First-principles data

gaseous BiH, name: bismuth monohydride by binary-encounter-Bethe (BEB) theory on G0W0 levels//ωB97X-D3(BJ) (remark: not checked against measurements) -> electron collisional ionisation rate coefficient in a Maxwellian plasma with kT_e = 2 eV 6.5e-16 m³/s, electron collisional ionisation rate coefficient in a Maxwellian plasma with kT_e = 3 eV 3.7e-15 m³/s, electron collisional ionisation rate coefficient in a Maxwellian plasma with kT_e = 5 eV 1.7e-14 m³/s, electron collisional ionisation rate coefficient in a Maxwellian plasma with kT_e = 10 eV 6.3e-14 m³/s
pristine Ru(0001), band of the Ru-C stretch of C bonded to O and Ru (one mode per cell) at the reacting site after the step Ni(CO)4 → Ni(CO)3* + CO*, 1.0 nm² supercell by DFT-PBEsol (remark: the product may have lower forms) -> average bond length for the stretching mode 1.881 Å
Y$_{2}$Si$_{2}$O$_{7}$ in the amorphous state, one He atom, at one cell's bottleneck, in a ring of 3 Y, 1 Si and 4 O atoms, centred 1.77 Å from the nearest atom of the undisturbed glass, closest contact He to O 2.12 Å by r2SCAN on r2SCAN+rVV10 geometries (remark: not checked against measurements; a learned potential made the glass; bonds of the glass change) -> E$_{a}$ for permeation (highest transition state on the easiest route through the glass vs. the free gas) 1.01 eV, energy barrier for diffusion along the easiest path through the glass (highest point minus lowest-energy site) 0.91 eV
a-InGaZnO (In:Ga:Zn = 3:1:1), In atom (bonded to 5 O; 2.64 Å from the defect) at interstitial H (charge +1; as a hydroxyl; nearest metals Ga at 2.4 Å, In at 2.6 Å, In at 2.7 Å, Zn at 2.8 Å and In at 3.0 Å) by LAK on r2SCAN geometries (remark: such values missed their lab check, which had only other elements; a learned potential made the glass) -> QCC C_Q for In-115 271 MHz
β-Si$_{3}$N$_{4}$(0001) with 6.0 NH$_{2}$/nm² and 6.0 NH/nm², band of the antisymmetric N-C stretch of CH3 bonded to N (2 modes per cell) at the reacting site after the step N-H* + SiMe2(NMe2)2 → N-SiMe(NMe2)2* + CH4, 1.5 nm² supercell by DFT-PBEsol (remark: not checked against measurements; the product may have lower forms; rough, from few k-points) -> integrated IR absorption intensity per cell, summed over both in-plane polarisations 130 km/mol
SiI$_{3}$CH$_{2}$CHCH$_{2}$(a) → CH$_{2}$CHCH$_{2}$(a) + SiI$_{3}$(a), CoSi$_{2}$(110), Co/Si termination by rev-vdW-DF2 -> C–Si distance in the transition state, breaking bond 2.59 Å, magnitude of the imaginary vibrational wavenumber at the saddle point, slab kept rigid 297 cm^-1, net Bader charge on the adsorbate in the activated complex -1.34 e, ZPE difference between transition state and initial state -0.08 eV
gaseous AlH2(OSiH3), name: dihydrido(siloxo)aluminium by binary-encounter-Bethe (BEB) theory on Hartree-Fock orbitals with an ωB97M-V threshold (remark: this method missed its lab check) -> maximum total ionisation cross section by electron impact 8.92 Å²
cubic Ru1 Ti1 in Pm$\bar{3}$m, Y diffusion by exchange with a vacancy, substitutional on the Ti site, paired with a Ti vacancy, chemical potentials limited by the elemental phases or spontaneous vacancy formation, competing compounds neglected by DFT-r2SCAN (remark: this method missed its lab check; an upper bound; diffusion in real samples may be far faster) -> E$_{a}$ for diffusion, equilibrium c$_{v}$, Ru-rich 4.57 eV, E$_{a}$ for diffusion, equilibrium c$_{v}$, Ti-rich 6.27 eV
second transition state in the aqueous oxidation of the Si-P bond of Si(OH)3-PH2 (a cluster model of phosphorus-doped silicon) by HO2⁻, 3 further explicit waters, etchant at 1 mol/L, multistep oxidation; at this point: Si-P breaks by ωB97M-V/SMD//B3LYP-D4 -> Si-P Wiberg bond order (bond to the leaving group) 0.29, central Si atomic charge (IAO) 1.83 e, intrinsic atomic orbital (IAO) charge of the departing phosphorus -0.63 e
otherwise clean GaAs(111)B-2×2, reaction C(CH3)3* → H* + CH2C(CH3)2(g) (β-hydride elimination; the group's β H atom goes to the As atom that bore the alkyl) at two atoms of one trimer (As-C(CH3)3 and bare As), surface cell area 1.66 nm² by RPBE//r2SCAN+rVV10 (remark: not checked against measurements; other bonds change too) -> reaction barrier, largest energy increase from a minimum to a saddle 1.14 eV, ΔE‡_rev (adsorbed products) 0.52 eV
O interstitial near the amorphous ZrO$_{2}$/amorphous Al$_{2}$O$_{3}$ interface, 0.2 Å into amorphous Al$_{2}$O$_{3}$ from interface 2, bonded to 1 Al + 1 O + 2 Zr at charge 0 and to 1 Al + 2 Zr at charge -2 by DFT-HSE06 (remark: one site in one model; shallow levels aren't counted) -> stable defect charge at E$_{F}$ − E$_{V}$ = 0, with E$_{V}$ that of a-ZrO$_{2}$ 0.00 e, q at E$_{F}$ = E$_{CBM}$ of amorphous ZrO$_{2}$ -2 e
aqueous cleavage of the Si-H bond of Si(OSiH3)2(SiH3)-H (a cluster model of silicon's native oxide) by F⁻ with NH4⁺, 3 more waters included explicitly, 1 mol dm⁻³ etchant with its components already associated, proceeds associatively by ωB97M-V/C-PCM//B3LYP-D4 (remark: this method missed its lab check) -> ΔG$_{RC}$ relative to isolated reactants (T = 25 °C) 30.2 kJ mol⁻¹, G(TS1) − G(separated reactants) for Si–F formation at 25 °C 39.8 kJ mol⁻¹, ΔG of the adduct intermediate with respect to the separate reactants at 25 °C 23.5 kJ mol⁻¹, Gibbs energy of the second transition state relative to the separated reactants (Si-N forms, Si-H breaks and H transfer, 25 °C) 65.6 kJ/mol, relative free energy of the product complex (PC) at 25 °C, with the sum of the isolated reactants set to zero -71.8 kJ mol⁻¹
(101) surface of α-cristobalite SiO$_{2}$ with 4.9 Q³ silanols/nm², band of the Si-O stretch of OH bonded to Si (mixed with the motion of the slab's own bonds; the higher in wavenumber of 2 such; 2 modes per cell) at the reacting site after the step O-SiMe3* + SiH2Cl2 → O-SiH2Cl* + SiMe3Cl (earlier: SiMe3(NMe2) binds at O-H and loses NMe2 as HNMe2), 1.6 nm² supercell by r2SCAN+rVV10 (remark: such values missed their lab check in r2SCAN+rVV10; the product may have lower forms) -> harmonic vibrational frequency of the band's lowest mode 951 cm^-1, upper end of the band's harmonic frequency range 959 cm^-1
single-layer WS$_{2}$ with an amorphous HfO$_{2}$ overlayer, Hf atom (bonded to 5 O at 1.92 to 2.19 Å; 2.5 Å from the defect's centre; 6.7 Å into the amorphous HfO2 from the interface) at an O vacancy (charge +2; 5.2 Å into the amorphous HfO2 from the interface) in a stack by r2SCAN ΔSCF on HSE06+D3(BJ) geometries (remark: atoms' shifts narrowly missed their lab check; one small model of the interface; includes a wider rearrangement of the stack; the frozen core made Hf's shifts 21% too large in test molecules) -> Hf 4f chemical shift relative to the same atom in the absence of the defect 0.66 eV
C on O's site with added H near the interface of amorphous Al2O3 on amorphous InGaZn4O7, 6.6 Å into the amorphous InGaZn4O7 from interface 1 by DFT-HSE06 (remark: one site in one model; a nearby site is lower; a lower state of another sort isn't counted; includes a wider rearrangement of the stack; an unsure charge correction; the passivant doesn't stay bonded at the defect; its depth differs with its charge; not checked against measurements) -> energy change on passivation, atoms exchanged with H$_{2}$ molecules, Fermi level at midgap of amorphous InGaZn$_{4}$O$_{7}$ (negative if exothermic) -1.46 eV
reaction Rh(cyclo[CH2CH2CHCHCH2CHCHCH])(EtCp)* → Rh(EtCp)* + cyclo[CH2CH2CHCHCH2CHCHCH]* on Rh(111) by harmonic transition-state theory on RPBE//rev-vdW-DF2 (remark: an adsorbate's ring lies on the surface, and has nearly left its metal; DFT didn't follow the whole path) -> log10 k$_{fwd}$ (s⁻¹) at 200 °C 0.1, log10 k$_{fwd}$ (s⁻¹) at 300 °C 2.3, log10 k$_{fwd}$ (s⁻¹) at 400 °C 3.9